Calculated properties

An O atom (bonded to 2 In and 1 Zn at 1.87 to 2.16 Å) in underdense amorphous InGaZnO4 of density 5.24 g/cm³ (sample 7, generated by quenching, no defect introduced) was studied in r²SCAN with semicore states (remark: such values missed their lab check; a learned potential made the glass), where its ¹⁷O C_Q equals 4.52 MHz.
the gas-phase dissociative ionization e⁻ + Ta(O)Me2 → TaMe2⁺ + O + 2 e⁻ was studied in r²SCAN-D4//ωB97X-D3(BJ) (remark: not checked against measurements), where its thermochemical threshold Eth(0 K) equals 14.92 eV.
Within PBEsol on r²SCAN geometries, Ru impurity in TiSi2 (space group Fddd, #70) (Δμi ≤ 0 and vacancy E_f ≥ 0 as the only bounds on the rich limits, no limits from other compounds) (remark: not checked against measurements) is found to have an equilibrium Ea for interstitial diffusion from the ground-state site, Ti-rich of 2.61 eV and an equilibrium Ea for interstitial diffusion from the ground-state site, Si-rich of 4.62 eV.
The band of the N-H stretch of NH bonded to Al and Hf (one mode per cell) at the reacting site after the step N-H* + Hf(NMe2)4 → N-Hf(NMe2)3* + HNMe2 on (10-10) surface of AlN with one NH2 group bonded to each outermost aluminum and one hydrogen atom to each outermost nitrogen (0.9 nm² supercell) was studied in r²SCAN+rVV10 (remark: the product may have lower forms), where its average interatomic distance in the bonds that stretch equals 1.024 angstrom.